DFT results

| Compound | Symmetry | System | Functional | Remark | Result |
|---|---|---|---|---|---|
| Li + Zr system (two neutral atoms in free space) | - | energetically lowest electronic state obtained | scalar-relativistic r2SCAN | - | highest occupied molecular orbital energy at a separation of 2.4 Å -3.14 eV |
| amorphous In-Ga-Zn oxide (In:Ga:Zn = 5:1:6) | - | O atom (bonded to 1 In and 3 Zn; 2.56 Å from the defect) at interstitial H (charge -1; as H on metal; nearest metals In at 1.9 Å, Zn at 1.9 Å, Zn at 3.0 Å, In at 3.1 Å and In at 3.3 Å) | HSE06 on r2SCAN geometries | such values missed their lab check; a learned potential made the glass; usually not the lowest form at this charge | ¹⁷O quadrupolar coupling constant C_Q -1.64 MHz |
| a-TiO$_2$ with an OH site density of 4.1 sites/nm² | - | tricarbonyl(trimethylenemethane)ruthenium adsorbed on a full inhibitor layer of acetylacetone (enol) (bound by Hacac + OH* → C5H7O2* + H2O; 2.0 per nm²), A = 1.46 nm² per cell | transition-state theory on r2SCAN+rVV10 | not checked against measurements; one patch of a glass that a learned potential made; with estimated vibrations | Arrhenius activation energy of molecular desorption at 250 °C 0.72 eV; log10 of the pre-exponential factor for molecular desorption in s⁻¹ at 250 °C 17.6; log10 of the molecular desorption rate constant in s⁻¹ at 150 °C 8.9; log10 of the molecular desorption rate constant in s⁻¹ at 250 °C 10.6; log10 of the molecular desorption rate constant in s⁻¹ at 350 °C 11.7 |
| substitutional N on the O site in amorphous Ga-Zn-O (Ga:Zn = 2:1) | - | on a fourfold-coordinated O site with Ga (1.85, 1.92 Å) and Zn (2.20, 2.24 Å) neighbors in the defect-free host | r2SCAN | a learned potential made the glass; not checked against measurements, and a related check on crystals missed; one site in one model; may include the glass's own relaxation | E(+/-) - E$_{VBM}$ 0.81 eV |
| CH$_3$ on CH$_3$-precovered Ru(0001) (precoverage 6.9 nm⁻²) | - | in-plane cell area 1.02 nm² | rev-vdW-DF2 | - | net atoms-in-molecules (AIM) charge of the adsorbate -0.29 e; adsorption-induced work function change 0.26 eV; highest harmonic vibrational frequency of the adsorbate 2822 1/cm |
| Al | No. 225 | constant hydrostatic P = 8 GPa, tension ∥ [100], other σ$_{ij}$ relaxed, σ and ε referenced to the state under P alone | r2SCAN | past the first instability in r2SCAN | transverse strain ε$_⊥$ orthogonal to [010] and the load under an applied tensile strain of 17.5% -3.6 %; transverse strain ε$_⊥$ orthogonal to [010] and the load under an applied tensile strain of 20% -3.9 %; transverse strain ε$_⊥$ orthogonal to [010] and the load under an applied tensile strain of 22.5% -4.1 %; transverse strain ε$_⊥$ orthogonal to [010] and the load under an applied tensile strain of 25% -4.3 %; transverse strain ε$_⊥$ orthogonal to [010] and the load under an applied tensile strain of 27.5% -4.5 %; transverse strain ε$_⊥$ orthogonal to [010] and the load under an applied tensile strain of 30% -4.7 % |
| Pd + In system (two neutral atoms in free space) | - | CM-frame energies, classical scattering off the repulsive wall of the lowest electronic state found | scalar-relativistic PBE0 | not checked against measurements | momentum-transfer cross section at 100 eV 5.31 Å²; momentum-transfer cross section at 300 eV 3.42 Å²; momentum-transfer cross section at 1000 eV 1.91 Å²; momentum-transfer cross section at 3000 eV 1.05 Å² |
| amorphous SiO2 with 4.1 OH per nm² | - | HfI4 adsorbed on a full inhibitor layer of (dimethylamino)trimethylsilane (bound by SiMe3(NMe2) + H* → SiC3H9* + C2H7N; 2.8 per nm²), 1.45 nm² cell, gas at 10 Pa | transition-state theory on optB88-vdW//r2SCAN+rVV10 | not checked against measurements; one patch of a glass that a learned potential made; the slab has a lower form; with estimated vibrations | common logarithm of the fraction of sites occupied by the intact molecule at equilibrium at 250 °C, disregarding reactions -8.9 |
| O vacancy with added H near the amorphous SiO$_2$/amorphous InGaZnO$_4$ interface (model 2) | - | 1.2 Å from interface 1 on the amorphous InGaZnO$_4$ side | HSE06 | one site in one model; shallow levels aren't counted; the passivant doesn't stay bonded at the defect; the defect moves or rebonds away from this site; its depth differs with its charge | Fermi-level-independent charge state in the band gap of amorphous InGaZnO$_4$ 3 e |
| stepped Mo(321) with one Mo atom at a depth of 2.3 Å replaced by Ni | - | - | rev-vdW-DF2 | this method missed its lab check on pure metals | E$_{sub}$ (Ni replacing Mo, vs. solid Mo and FM solid Ni) 0.94 eV; E$_{seg}$ (vs. equivalent site 4.0 Å deep, negative when this site is preferred) 0.12 eV |
| a free-standing (011) film of 8 cation layers cut from polar orthorhombic (Pca21) HfO2 | - | polar axis c, with 2 × (F⁻ added on the positive face and O replaced by F on the negative face) per 37 Å² cell | r2SCAN on r2SCAN+rVV10 geometries | not checked against measurements; includes the effect of the field from its faces' net charge; it may have no barrier to the lower form; rough, as the bare film leaves this phase; only metastable | energy of reaction of HF with the clean slab to give surface charges and H$_2$O, per charge pair (negative if downhill) -1.688 eV |
| the reaction C2H5* → C2H4* + H* on N-terminated ε-TaN(10-11) | - | - | rev-vdW-DF2 | this method missed its lab check | activation energy (E$_a$) relative to the adsorbed reactant state 0.39 eV |
| HfSiO$_4$ in the amorphous state | - | one H2O molecule, diffusion bottleneck of a single cell, in an Hf2Si5O7 ring, centered 1.46 Å from the closest atom of the guest-free glass, closest contact d(H–O) = 1.60 Å | transition-state theory on r2SCAN+rVV10 | not checked against measurements; a learned potential made the glass; may hold only below about 10^-9 Pa; for the intact gas, which may also react with the glass; a lower path may be missing; uncertain by an order of magnitude or more; a real film may be far more permeable | decadic logarithm of the gas permeability coefficient in mol·m⁻¹·s⁻¹·Pa⁻¹ for that cell at infinite dilution and 25 °C -28.7 |
| N on O's site in amorphous In-Ga-Zn oxide (In:Ga:Zn = 3:1:2) | - | at an O site originally bonded to Zn at 1.93 Å, In at 2.17 Å, Zn at 2.22 Å, In at 2.26 Å | DD-PBE0 | a learned potential made the glass; not checked against measurements, and a related check on crystals missed; one site in one model | E$_{CBM}$ - E(+/-) 0.78 eV; E(+/-) - E$_{VBM}$ 2.02 eV |
| 4H-SiC | - | vacancy–boron defect pair ($\mathrm{V_{Si}}$–$\mathrm{B_{C}}$), 4H polytype, charge -3, on the Si site with 4 C at 1.88 to 1.89 Å and the C site with 4 Si at 1.88 to 1.90 Å, atom: C with 3 Si at 1.78 to 1.80 Å, 2.0 Å from the defect | HSE06 ΔSCF on r2SCAN geometries | such values missed their lab check | C 1s XPS chemical shift vs. the equivalent site in the defect-free crystal -2.91 eV; C 1s BE shift referenced to the mean over C sites in the pristine host -2.94 eV |
| gaseous RhBr(CO)2 | - | name: bromodicarbonylrhodium | ωB97X-D3(BJ) | - | vibrational zero-point energy 0.482 eV; lowest vibrational frequency in the harmonic approximation 62 1/cm; highest harmonic frequency 2211 1/cm |